Calculated properties

gaseous NiF(iPr-amd)⁻, anion of: (N,N'-diisopropylacetamidinato)fluoronickel | ωB97M-V//ωB97X-D3(BJ) | ground-state spin multiplicity (2S + 1) 2